[TM] GaTaHf [#129]: density of states within about 0.2 eV of the Fermi level = 0.733 states/eV per atom
[DFT-LDA] NiCoO3 [#148]: density of states within about 0.2 eV of the Fermi level = 0.582 states/eV per atom, spin polarisation near the Fermi level = 40.05 %, largest spin moment on one atom = 0.663 μB
[AM05] GeSi3C6 [Cm], at 10 GPa: density of states within about 0.2 eV of the Fermi level = 0.147 states/eV per atom
[DFT (PBEsol)] In2GaNSb2 [P3m1], -1.5% biaxial strain in the (11-20) plane: density of states within about 0.2 eV of the Fermi level = 0.224 states/eV per atom, Drude plasma energy (mean over directions) = 2.091 eV, resistivity times mean free path, ρλ (mean over directions) = 54.38 10⁻¹⁶ Ω m², energy relative to the unstrained cell = 3.185 meV/atom, mean in-plane stress, positive in tension = -1.418 GPa
[DFT-LDA] Zn3Mo [#123]: density of states within about 0.2 eV of the Fermi level = 0.467 states/eV per atom, mean Fermi velocity = 5.236 10⁵ m/s
[OFR2] ditungsten boride [#140], under biaxial strain of +1.5% in the (110) plane: density of states within about 0.2 eV of the Fermi level = 0.556 states/eV per atom, energy relative to the unstrained cell = 9.807 meV/atom, mean in-plane stress, positive in tension = 8.833 GPa
[DFT (PBEsol)] SnIn3 [#221] (remark: doubtful): density of states within about 0.2 eV of the Fermi level = 0.424 states/eV per atom, mean Fermi velocity = 11.22 10⁵ m/s
[r²SCAN+D3(BJ)] GaSnCu2P4 [#82], lattice fixed to that of Cu2SnSiP4: density of states within about 0.2 eV of the Fermi level = 0.441 states/eV per atom
[DFT-LDA] ordered ZrS0.5SeTe0.5 [#6], uniaxial strain ε = +0.8% along [001]: density of states within about 0.2 eV of the Fermi level = 0.165 states/eV per atom, energy relative to the unstrained cell = 0.507 meV/atom, uniaxial stress, positive in tension = 0.799 GPa
[HSE06 hybrid DFT] MgIr3V2 [#123], lattice fixed to that of V2Ir3Al: density of states within about 0.2 eV of the Fermi level = 0.647 states/eV per atom
[WC] CuAsS [#164]: density of states within about 0.2 eV of the Fermi level = 0.283 states/eV per atom
[DFT (PBEsol)] YPdZn4 [R3m]: density of states within about 0.2 eV of the Fermi level = 0.521 states/eV per atom
[r2SCAN meta-GGA] CuPt4Cd3 [#139]: density of states within about 0.2 eV of the Fermi level = 0.286 states/eV per atom
[DFT (PBEsol)] CrMo2VO6 [#146]: density of states within about 0.2 eV of the Fermi level = 0.452 states/eV per atom
[DFT (PBEsol)] Zn3AgLa2 [#8]: density of states within about 0.2 eV of the Fermi level = 0.851 states/eV per atom, shear modulus (Hill average) = 18.06 GPa, Young's modulus (Hill average) = 49.49 GPa, Drude plasma energy (mean over directions) = 3.634 eV, resistivity times mean free path, ρλ (mean over directions) = 13.83 10⁻¹⁶ Ω m², Poisson's ratio (Hill average) = 0.370
[HISS] AgPd5 [#123]: density of states within about 0.2 eV of the Fermi level = 0.698 states/eV per atom